Calculations on F-43m ZnS(100) on I-42d SiO2(100), fit 3 with r2SCAN+rVV10 yield a smallest cross-interface atomic separation of 1.81 angstrom.

With r2SCAN+rVV10, we obtain for the TbHg (110) (Pm-3m)/ruthenium (10-11) (P63/mmc) interface, fit 4 a work of interfacial separation of 3.73 J/m², a smallest cross-interface atomic separation of 2.65 angstrom and a contact potential difference of -1.36 eV.

With r2SCAN+rVV10, we obtain for Pca21 HfO2(100) on Fm-3m KBr(100) a work of interfacial separation of 0.361 J/m², a smallest cross-interface atomic separation of 2.66 angstrom and a dipole-induced potential shift at the interface of 1.51 eV.

Calculations on a gallium arsenide (110) (F-43m)/barium stannate (110) (Pm-3m) heterostructure, fit 4 with r2SCAN+rVV10 with HSE06 band edges yield a valence band offset of GaAs with respect to BaSnO3 of 2.32 eV and a conduction band offset of GaAs with respect to BaSnO3 of 1.04 eV.

Calculations on a lead zirconate (001) (Pbam)/barium tungstate (001) (I41/a) heterostructure with r2SCAN+rVV10 with HSE06 band edges yield a valence band offset of PbZrO3 with respect to BaWO4 of 2.28 eV and a conduction band offset of PbZrO3 with respect to BaWO4 of -0.401 eV.

Calculations on orthorhombic InB3O6 (Ibam, orthorhombic) with r2SCAN yield a bulk modulus K of 162 GPa.

Calculations on a zinc selenide (110) (F-43m)/lithium bromide (100) (Fm-3m) heterostructure with r2SCAN+rVV10 with HSE06 band edges yield a valence band offset of ZnSe with respect to LiBr of 1.39 eV and a conduction band offset of ZnSe with respect to LiBr of -2.40 eV.

Calculations on the tantalum diboride (0001) (P6/mmm)/HfIr3 (111) (Pm-3m) interface with r2SCAN+rVV10 yield a work of interfacial separation of 5.85 J/m², a smallest cross-interface atomic separation of 2.50 angstrom and a contact potential difference of -0.0312 eV.

Calculations on a film of palladium (001) on SrO-terminated strontium titanate (001) with r2SCAN+rVV10 (remark: this method failed a lab check: a work of adhesion's change between two substrates) yield a work of separation (WoS) of 1.15 J/m², a work of adhesion (limited to the metal's work of cohesion) of 1.15 J/m² and an equilibrium wetting angle θeq of 117 deg.

Calculations on orthorhombic BaTiO3 (Amm2, orthorhombic) with r2SCAN yield an E_f of -3.4 eV/atom. In the lab, BaTiO3 (P4mm) shows a formation enthalpy of -1653 kJ/mol, or -3.4266 eV/atom (298 K).

Calculations on the iron diarsenide (001) (Pnnm)/6H silicon carbide (0001)B interface with r2SCAN+rVV10 yield a smallest cross-interface atomic separation of 1.97 angstrom.

Calculations on a Sr3P2O8 (0001) (R-3m)/lanthanum aluminate (0001) (R-3c) heterostructure with r2SCAN+rVV10 with HSE06 band edges yield a valence band offset of Sr3P2O8 with respect to LaAlO3 of 0.392 eV and a conduction band offset of Sr3P2O8 with respect to LaAlO3 of 2.68 eV.

With r2SCAN+rVV10 with HSE06 band edges, we obtain for a Sr3Ti2O7 (001) (I4/mmm)/lanthanum aluminate (100) (Pm-3m) heterostructure a valence band offset of Sr3Ti2O7 with respect to LaAlO3 of 0.276 eV and a conduction band offset of Sr3Ti2O7 with respect to LaAlO3 of -1.14 eV.

With a dielectric-dependent hybrid + spin-orbit coupling, we obtain for potassium tantalate/K0.5Na0.5Ta0.25Sb0.75O3, pseudomorphic on NdScO3(001) a valence band offset of KTaO3 with respect to K0.5Na0.5Ta0.25Sb0.75O3 of 0.256 eV, a calculated bandgap of KTaO3 of 3.72 eV and a calculated bandgap of K0.5Na0.5Ta0.25Sb0.75O3 of 3.15 eV.

Calculations on the lanthanum antimonide (100) (Fm-3m)/lithium bromide (110) (Fm-3m) interface with r2SCAN+rVV10 yield a smallest cross-interface atomic separation of 2.86 angstrom and a dipole-induced potential shift at the interface of 0.308 eV.

Calculations on Fd-3m C(111) on Fd-3m Si(111), fit 2 with r2SCAN+rVV10 with HSE06 band edges yield a valence band offset of C with respect to Si of -0.890 eV and a conduction band offset of C with respect to Si of 3.30 eV. In experiments on C on Si, the Schottky barrier for holes is 0.45 eV (298 K, mechanically exfoliated graphene contact, p-type Si, approximate) and the Schottky barrier for electrons is 0.54 eV (n-type Si, graphite contact, approximate).

With r2SCAN+rVV10 with HSE06 band edges, we obtain for a lanthanum monosulfide (100) (Fm-3m)/lutetium oxide (110) (Ia-3) Schottky contact (remark: this method failed a lab check: a barrier's change between two metals on one substrate) a ΦBn of 1.16 eV and a ΦBp of 4.55 eV.

With r2SCAN+rVV10 with HSE06 band edges, we obtain for a gallium phosphide (111)B (F-43m)/bismuth disulfide (10-1) (C2/m) heterostructure a valence band offset of GaP with respect to BiS2 of 0.504 eV and a conduction band offset of GaP with respect to BiS2 of 1.29 eV.

Calculations on Al0.4375Ga0.5625As/MgS0.5625Se0.4375 on Al0.6875Ga0.3125As(110) with HSE06 + spin-orbit coupling (remark: this method failed a lab check: barrier for electrons) yield a conduction band offset of MgS0.5625Se0.4375 with respect to Al0.4375Ga0.5625As of -0.0909 eV.

With r2SCAN+rVV10, we obtain for the TiW (110) (Fd-3m) [bcc (110)]/ScNiBi (110) (F-43m) interface a smallest cross-interface atomic separation of 2.55 angstrom and a dipole-induced potential shift at the interface of 0.967 eV.

With r2SCAN+rVV10, we obtain for P63/mmc BaAgSb(0001) on F-43m InAs(111)A, fit 2 a work of interfacial separation of 0.924 J/m², a smallest cross-interface atomic separation of 3.01 angstrom and a dipole-induced potential shift at the interface of -2.71 eV.

Calculations on R-3 ZnTiO3(0001) on Fm-3m SrO(100) with r2SCAN+rVV10 yield a work of interfacial separation of 1.23 J/m², a smallest cross-interface atomic separation of 1.91 angstrom and a dipole-induced potential shift at the interface of 0.771 eV.

Calculations on the tungsten (100) (Im-3m)/HZO (001) (P-1) [baddeleyite (001)] interface with r2SCAN+rVV10 (remark: this method failed a lab check: work of separation) yield a work of interfacial separation of 2.75 J/m².

With r2SCAN+rVV10, we obtain for P-3m1 HfS2(0001) on R-3 BaSnF6(11-20) a work of interfacial separation of 0.216 J/m², a smallest cross-interface atomic separation of 2.94 angstrom and a dipole-induced potential shift at the interface of -0.192 eV.

With r2SCAN+rVV10, we obtain for a film of cobalt (0001) on sodium oxide (111) (remark: this method failed a lab check: a work of adhesion's change between two substrates) a work of separation (WoS) of 0.620 J/m², a work of adhesion (limited to the metal's work of cohesion) of 0.621 J/m² and an equilibrium wetting angle θeq of 139 deg.

Calculations on I-4 Zr3Te(110) on P63/mmc Zr2InN(0001) with r2SCAN+rVV10 yield a work of interfacial separation of 3.74 J/m², a smallest cross-interface atomic separation of 2.92 angstrom and a contact potential difference of -1.04 eV.

With r2SCAN+rVV10, we obtain for the iron (100) (Im-3m)/tantalum nitride (100) (Fm-3m) interface a work of interfacial separation of 2.68 J/m², a smallest cross-interface atomic separation of 1.98 angstrom and a contact potential difference of 0.887 eV.

Calculations on tetragonal La2AlSb4 (P-4m2, tetragonal) (partner: Mg(0001), face: (0 0 1)) with r2SCAN+rVV10 yield a Wad on Mg(0001) (r²SCAN+rVV10) of 1.19 J/m² and a r2SCAN+rVV10 wetting ratio with Mg(0001) of 0.838.

With r2SCAN+rVV10, we obtain for the OsAl2 (110) (I4/mmm)/gallium arsenide (111)A (F-43m) interface, fit 2 a work of interfacial separation of 2.10 J/m², a smallest cross-interface atomic separation of 2.41 angstrom and a dipole-induced potential shift at the interface of -0.224 eV.

Calculations on a barium telluride (100) (Fm-3m)/zinc oxide (10-10) (P63mc) heterostructure with r2SCAN+rVV10 with HSE06 band edges yield a valence band offset of BaTe with respect to ZnO of 1.59 eV and a conduction band offset of BaTe with respect to ZnO of 1.11 eV.

Calculations on the RbLuO2 (0001) (R-3m)/titanium dioxide (110) (P42/mnm) interface with r2SCAN+rVV10 yield a work of interfacial separation of 0.582 J/m², a smallest cross-interface atomic separation of 3.03 angstrom and a dipole-induced potential shift at the interface of -3.78 eV.

Calculations on a PtSn (10-11) (P63/mmc)/lead titanate (100) (P4mm) Schottky contact with r2SCAN+rVV10 with HSE06 band edges (remark: this method failed a lab check: a barrier's change between two metals on one substrate) yield a ΦBn of 0.729 eV and a ΦBp of 2.13 eV.